amorphous organosilicate dielectric (SiCOH) containing one -CH3 group per silicon atom (simulated as Si22C22O33H66), reaction Si-CH3 + H2O → Si-OH + CH4 of one molecule with one Si-CH3 bond, in the product state for a single 1.85 Å bond selected for its low transition-state energy, attacked Si coordinated by 2 O and 2 C, leaving C by 3 H and 1 Si at 111°, 111° and 113° to that bond
functional: r2SCAN+rVV10
remark: the glass is a bond-switching model
Bader charge of the attacked Si: 3.15 e
Bader charge of the molecule's O: -1.46 e

carbon-doped oxide (SiCOH) with one CH3 for every three Si (amorphous Si30C10O55H30 model), reaction Si-CH3 + HF → Si-F + CH4 of one molecule with one Si-CH3 bond, transition-state geometry for breaking one typical 1.83 Å bond joining the target Si (neighbors: 3 O, 1 C) to the leaving C (neighbors: 3 H, 1 Si, angles to this bond 110°, 111° and 112°)
functional: r2SCAN+rVV10
remark: the glass is a bond-switching model
Bader charge of the attacked Si: 3.22 e
Bader charge of the leaving C: -0.71 e
Bader charge of the molecule's F: -0.80 e
Bader charge of the transferred H: 0.47 e

amorphous organosilicate dielectric (SiCOH) with a CH2 bridge fraction of 0.25 (model composition Si32C16O48H32), reaction Si-O + NH3 → Si-NH2 + H-O of one molecule with one Si-O bond, at the TS geometry for scission of a representative 1.64 Å bond in a 131° Si–O–Si linkage, attacked Si attached to 2 O and 2 C, leaving-group O to 2 Si
functional: r2SCAN+rVV10
remark: the glass is a bond-switching model
Bader charge of the attacked Si: 3.00 e
Bader charge of the leaving O: -1.48 e
Bader charge of the molecule's N: -1.53 e
Bader charge of the transferred H: 0.66 e

hydrogenated amorphous silicon carbide (SiC:H) with 42% H (modelled as Si40C44H60), reaction Si-H + HCl → Si-Cl + H2 of one molecule with one Si-H bond, at one 1.48 Å bond picked as typical, with the attacked Si bonded to H at 1.48, C at 1.92, C at 1.93 and C at 2.03 Å, and the leaving H to 1 Si, in the product
functional: r2SCAN+rVV10
remark: the glass is a bond-switching model
Bader charge of the attacked Si: 2.61 e
Bader charge of the molecule's Cl: -0.77 e

amorphous Si4O5N2, reaction Si-O + HF → Si-F + H-O of one molecule with one Si-O bond, at one 1.59 Å bond picked as typical, with the attacked Si bonded to 4 O, and the leaving O to 2 Si at an angle of 128° to the bond, in the product
functional: r2SCAN+rVV10
remark: a learned potential made the glass; the attacked bond doesn't fully break
Bader charge of the attacked Si: 3.29 e
Bader charge of the leaving O: -1.52 e
Bader charge of the molecule's F: -0.85 e
Bader charge of the transferred H: 0.68 e

porous OSG low-k dielectric (SiCOH) with Si:CH3 = 3:2 (represented by Si27C18O45H54), reaction Si-O + HF → Si-F + H-O of one molecule with one Si-O bond, at the top of the barrier, where Si bonded to 3 O and 1 C is attacked and O bonded to 2 Si (bond angle 128°) leaves, for one 1.64 Å bond chosen for a low TS
functional: r2SCAN+rVV10
remark: the glass is a bond-switching model
Bader charge of the attacked Si: 3.14 e
Bader charge of the leaving O: -1.58 e
Bader charge of the molecule's F: -0.82 e
Bader charge of the transferred H: 0.70 e

F-doped silicon oxide (SiOF) with 7 at.% F (amorphous Si36F8O68 model), reaction Si-F + HCl → Si-Cl + HF of one molecule with one Si-F bond, at one 1.58 Å bond picked for a low transition state, with the attacked Si bonded to F at 1.58, O at 1.61, O at 1.61 and O at 1.61 Å, and the leaving F to 1 Si, in the product
functional: r2SCAN+rVV10
remark: the glass is a bond-switching model
Bader charge of the attacked Si: 3.20 e
Bader charge of the molecule's Cl: -0.75 e

hydrogenated amorphous silicon carbonitride (a-SiCN:H, 21 at.% H, Si46N32C26H28 cell), reaction Si-N + NH3 → Si-NH2 + H-N of one molecule with one Si-N bond, at one 1.84 Å bond picked for a low transition state, with the attacked Si bonded to 1 N and 3 C, and the leaving N to 3 Si at angles of 84° and 132° to the bond, with the molecule beside it, before it reacts
functional: r2SCAN+rVV10
remark: the glass is a bond-switching model
Bader charge of the attacked Si: 2.80 e
Bader charge of the leaving N: -2.23 e
Bader charge of the molecule's N: -1.42 e
Bader charge of the transferred H: 0.44 e

hydrogenated amorphous silicon, with 10% H (modelled as H12Si108), reaction Si-Si + NH3 → Si-NH2 + H-Si of one molecule with one Si-Si bond, at one 2.37 Å bond picked as typical, with the attacked Si bonded to 4 Si, and the leaving Si to 4 Si at angles of 90°, 96° and 116° to the bond, before the molecule comes
functional: r2SCAN+rVV10
remark: a learned potential made the glass
Bader charge of the attacked Si: 0.00 e
Bader charge of the leaving Si: 0.03 e

SiO2 in the amorphous state, reaction Si-O + HF → Si-F + H-O of one molecule with one Si-O bond, before the molecule arrives, at one 1.63 Å bond selected for its low-energy transition state, attacked Si coordinated to 4 O, leaving O to 2 Si at 125° to that bond
functional: r2SCAN+rVV10
remark: a learned potential made the glass
Bader charge of the attacked Si: 3.25 e
Bader charge of the leaving O: -1.62 e

hydrogenated amorphous silicon carbonitride (a-SiCN:H, 39 at.% H, Si36N22C28H54 cell), reaction Si-C + H2S → Si-SH + H-C of one molecule with one Si-C bond, for a single bond of 1.84 Å chosen as representative, the attacked Si having 2 N and 2 C nearest neighbours and the leaving C having 2 H and 2 Si at 106°, 113° and 114° to the bond, molecule adjacent prior to reaction
functional: r2SCAN+rVV10
remark: the glass is a bond-switching model
Bader charge of the attacked Si: 2.88 e
Bader charge of the leaving C: -1.46 e
Bader charge of the molecule's S: -0.02 e
Bader charge of the transferred H: 0.02 e

amorphous SiOCN with 11% H (modelled as Si40O40N18C10H14), reaction Si-O + H2 → Si-H + H-O of one molecule with one Si-O bond, at one 1.67 Å bond picked for a low transition state, with the attacked Si bonded to 3 O and 1 C, and the leaving O to 2 Si at an angle of 158° to the bond, in the product
functional: r2SCAN+rVV10
remark: the glass is a bond-switching model
Bader charge of the attacked Si: 3.02 e
Bader charge of the leaving O: -1.45 e
Bader charge of the molecule's attacking H: -0.68 e
Bader charge of the transferred H: 0.63 e

Na2Si2O5 in the amorphous state, reaction Si-O + H2O → Si-OH + H-O of one molecule with one Si-O bond, at one 1.57 Å bond picked for a low transition state, with the attacked Si bonded to 4 O, and the leaving O to 1 Si and 3 Na at angles of 119°, 119° and 120° to the bond, in the product
functional: r2SCAN+rVV10
remark: a learned potential made the glass; other bonds change too; the attacked bond doesn't fully break
Bader charge of the attacked Si: 3.27 e
Bader charge of the leaving O: -1.49 e
Bader charge of the molecule's O: -1.47 e
Bader charge of the transferred H: 0.63 e

Al2SiO5 in the amorphous state, reaction Si-O + HF → Si-F + H-O of one molecule with one Si-O bond, pre-reaction complex at a representative 1.63 Å Si–O bond, attacked Si coordinated by 4 O, leaving O by 2 Si at 170° to that bond
functional: r2SCAN+rVV10
remark: a learned potential made the glass; other bonds change too
Bader charge of the attacked Si: 3.25 e
Bader charge of the leaving O: -1.61 e
Bader charge of the molecule's F: -0.83 e
Bader charge of the transferred H: 0.73 e

a-SiN:H with 20 at.% H (Si44N62H26 model), reaction Si-N + H2 → Si-H + H-N of one molecule with one Si-N bond, at one 1.78 Å bond picked for a low product, with the attacked Si bonded to 4 N, and the leaving N to 3 Si at angles of 124° and 124° to the bond, at the transition state
functional: r2SCAN+rVV10
remark: the glass is a bond-switching model; other bonds change too
Bader charge of the attacked Si: 3.06 e
Bader charge of the leaving N: -2.14 e
Bader charge of the molecule's attacking H: -0.44 e
Bader charge of the transferred H: 0.26 e

SiOₓ glass (x = 1.5, simulated as Si44O66), reaction Si-Si + HF → Si-F + H-Si of one molecule with one Si-Si bond, at one 2.32 Å bond picked as typical, with the attacked Si bonded to 3 O and 1 Si, and the leaving Si to 2 O and 2 Si at angles of 97°, 109° and 130° to the bond, with the molecule beside it, before it reacts
functional: r2SCAN+rVV10
remark: the glass is a bond-switching model
Bader charge of the attacked Si: 2.48 e
Bader charge of the leaving Si: 1.55 e
Bader charge of the molecule's F: -0.82 e
Bader charge of the transferred H: 0.74 e

BPSG with an atomic ratio B:P:Si = 3:2:14 (modeled as Si28B6P4O75), reaction Si-O + HF → Si-F + H-O of one molecule with one Si-O bond, at the saddle point for breaking one 1.63 Å bond between the attacked Si (bonded to 4 O) and the leaving O (bonded to 2 Si, bond angle 126°), selected for its low transition state
functional: r2SCAN+rVV10
remark: the glass is a bond-switching model; the highest of 2 saddles
Bader charge of the attacked Si: 3.27 e
Bader charge of the leaving O: -1.56 e
Bader charge of the molecule's F: -0.80 e
Bader charge of the transferred H: 0.70 e

amorphous SiO2 (OH/Si = 1/6, modeled as Si36O75H6), reaction Si-O + HCl → Si-Cl + H-O of one molecule with one Si-O bond, one 1.59 Å bond taken as typical, in a 172° Si–O–Si linkage with 4 O on the attacked Si and 2 Si on the leaving-group O, once the product has formed
functional: r2SCAN+rVV10
remark: the glass is a bond-switching model; the attacked bond doesn't fully break
Bader charge of the attacked Si: 3.22 e
Bader charge of the leaving O: -1.53 e
Bader charge of the molecule's Cl: -0.74 e
Bader charge of the transferred H: 0.69 e

SiBCN glass (H atomic fraction 8%, model stoichiometry Si28B24N54C8H10), reaction Si-N + HF → Si-F + H-N of one molecule with one Si-N bond, unreacted host alone, one representative scissile bond (1.78 Å), target Si centre bound to 4 N, leaving-group N bound to 3 Si at 111° and 122° to the scissile bond
functional: r2SCAN+rVV10
remark: the glass is a bond-switching model
Bader charge of the attacked Si: 3.08 e
Bader charge of the leaving N: -2.32 e

amorphous HfSiO4, reaction Si-O + H2 → Si-H + H-O of one molecule with one Si-O bond, at one 1.62 Å bond picked for a low transition state, with the attacked Si bonded to 4 O, and the leaving O to 1 Si and 2 Hf at angles of 98° and 155° to the bond, before the molecule comes
functional: r2SCAN+rVV10
remark: a learned potential made the glass
Bader charge of the attacked Si: 3.22 e
Bader charge of the leaving O: -1.50 e

phosphosilicate glass with one P to eight Si (modelled as Si32P4O74), reaction Si-O + H2 → Si-H + H-O of one molecule with one Si-O bond, at one 1.63 Å bond picked for a low product, with the attacked Si bonded to 4 O, and the leaving O to 2 Si at an angle of 156° to the bond, with the molecule beside it, before it reacts
functional: r2SCAN+rVV10
remark: the glass is a bond-switching model
Bader charge of the attacked Si: 3.27 e
Bader charge of the leaving O: -1.64 e
Bader charge of the molecule's attacking H: 0.00 e
Bader charge of the transferred H: 0.00 e

SiOₓ glass (x = 1.75, simulated as Si40O70), reaction Si-Si + HF → Si-F + H-Si of one molecule with one Si-Si bond, at one 2.37 Å bond picked for a low transition state, with the attacked Si bonded to 3 O and 1 Si, and the leaving Si to 3 O and 1 Si at angles of 107°, 110° and 112° to the bond, with the molecule beside it, before it reacts
functional: r2SCAN+rVV10
remark: the glass is a bond-switching model
Bader charge of the attacked Si: 2.44 e
Bader charge of the leaving Si: 2.48 e
Bader charge of the molecule's F: -0.80 e
Bader charge of the transferred H: 0.75 e

Si2N2O in the amorphous state, reaction Si-O + HCl → Si-Cl + H-O of one molecule with one Si-O bond, at the TS geometry for scission of a representative 1.64 Å bond in a 126° Si–O–Si linkage, attacked Si attached to 1 O and 3 N, leaving-group O to 2 Si
functional: r2SCAN+rVV10
remark: a learned potential made the glass
Bader charge of the attacked Si: 2.97 e
Bader charge of the leaving O: -1.46 e
Bader charge of the molecule's Cl: -0.73 e
Bader charge of the transferred H: 0.64 e

hydrogen-free silicon oxycarbide glass with 9 atomic percent carbon (simulated as Si42C10O64), reaction Si-C + NH3 → Si-NH2 + H-C of one molecule with one Si-C bond, at one 1.94 Å bond picked for a low transition state, with the attacked Si bonded to 3 O and 1 C, and the leaving C to 4 Si at angles of 106°, 110° and 114° to the bond, in the product
functional: r2SCAN+rVV10
remark: the glass is a bond-switching model
Bader charge of the attacked Si: 3.21 e
Bader charge of the leaving C: -2.18 e
Bader charge of the molecule's N: -1.65 e
Bader charge of the transferred H: 0.06 e